Task: estimate the BLYP+D3(BJ) result for the neutral P$_{\mathrm{Zn}}$ defect in chalcopyrite zinc silicon diphosphide in I$\bar{4}$2d, No. 122 (32-atom supercell, referenced to the pure elements) (remark: doubtful).
Answer: ΔE$_{f}$ 3.3 eV

Task: estimate the DFT-LDA result for the neutral Sb$_{\mathrm{Al}}$ defect (next to 3 As and 1 Sb) in monoclinic Al$_{5}$PAs$_{2}$Sb$_{2}$ in Cm, No. 8 (30-atom supercell, referenced to the pure elements) (remark: doubtful: it includes the strain energy of another functional's geometry).
Answer: ΔE$_{f}$ 2.0 eV

Task: estimate the MS2 result for a neutral Ga vacancy in GaAlP2 in P-4m2 (32-atom cell, from the pure elements) (remark: doubtful: it includes the strain energy of another functional's geometry).
Answer: ΔE$_{f}$ 4.7 eV

Task: estimate the MACE-MPA-0+D3(BJ) (machine-learned potential) result for the neutral V$_{\mathrm{Bi}}$ defect in trigonal bismuth telluride iodide in P3m1, No. 156 (27-atom supercell, referenced to the pure elements).
Answer: ΔE$_{f}$ 2.4 eV

Q: What does GGA-PBE give for a neutral Cd vacancy in Li2CdSnGe2 in R3m (24-atom cell, from the pure elements) (remark: doubtful: it includes the strain energy of another functional's geometry)?
A: The ΔE$_{f}$ is 1.1 eV.

Q: What does SevenNet-0 (machine-learned potential) give for a neutral Si vacancy (site 3 of 5) in SnSi5C4Ge2 in P3m1 (36-atom cell, from the pure elements)?
A: The ΔE$_{f}$ is -0.2 eV.

Task: estimate the SevenNet-l3i5 (machine-learned potential) result for a neutral Sr vacancy in SrPd2As2 in I4/mmm (25-atom cell, from the pure elements) (remark: doubtful: the cell's symmetry or starting geometry may have kept it from a lower structure).
Answer: ΔE$_{f}$ 3.0 eV

Q: What does PET-OMAD-S+D3(BJ) (machine-learned potential) give for a neutral S vacancy (next to 2 Sn) in SrSnS3 in Pnma (40-atom cell, from the pure elements)?
A: The ΔE$_{f}$ is 2.1 eV.

Task: estimate the PET-OMat-S (machine-learned potential) result for the neutral Al$_{\mathrm{Mo}}$ defect (site 1 of 2) in tetragonal Mo$_{3}$Fe$_{3}$Al$_{2}$C$_{2}$ in P$\bar{4}$m2, No. 115 (30-atom supercell, referenced to the pure elements).
Answer: ΔE$_{f}$ 0.2 eV

Task: estimate the GGA-PBE result for the neutral V$_{\mathrm{O}}$ defect (site 3 of 3) in monoclinic Ge$_{3}$SiO$_{8}$ in C2/m, No. 12 (36-atom supercell, referenced to the pure elements) (remark: doubtful: it includes the strain energy of another functional's geometry).
Answer: ΔE$_{f}$ 4.0 eV

Task: estimate the GGA-PBEsol result for a neutral Pd interstitial in PtPdSi2 in P21/m (under -3% of biaxial strain in the (010) plane (on the ordered crystal's own axes), 32-atom cell, from the pure elements).
Answer: ΔE$_{f}$ 1.9 eV

Task: estimate the r2SCAN+rVV10 result for the neutral V$_{\mathrm{P}}$ defect in tetragonal dicobalt phosphide in I4/mmm, No. 139 (+1.5% biaxial (001) strain, 24-atom supercell, Co-rich conditions) (remark: doubtful).
Answer: ΔE$_{f}$ 4.6 eV

Q: What does MACE-MPA-0 (machine-learned potential) give for the neutral V$_{\mathrm{O}}$ defect (4-fold site) in triclinic AlGaO$_{3}$ in P$\bar{1}$, No. 2 (30-atom supercell, referenced to the pure elements)?
A: The ΔE$_{f}$ is 5.2 eV.

Task: estimate the GGA-PBEsol result for the neutral V$_{\mathrm{Se}}$ defect in a sheet of Al$_{2}$SeS (36-atom supercell, referenced to the pure elements).
Answer: ΔE$_{f}$ 2.7 eV

Q: What does PBE+D3(BJ) give for the neutral F$_{\mathrm{i}}$ defect in trigonal Mo$_{2}$SSe$_{3}$ in P3m1, No. 156 (24-atom supercell, referenced to the pure elements) (remark: doubtful: the cells may differ in a second way, such as a distortion that only some of them made, so their differences needn't come from the stated change)?
A: The ΔE$_{f}$ is -0.3 eV.

Task: estimate the GGA-PBE result for the neutral V$_{\mathrm{Zn}}$ defect (site 1 of 2) in triclinic AgZn$_{2}$InSe$_{4}$ in P1, No. 1 (32-atom supercell, referenced to the pure elements).
Answer: ΔE$_{f}$ 2.3 eV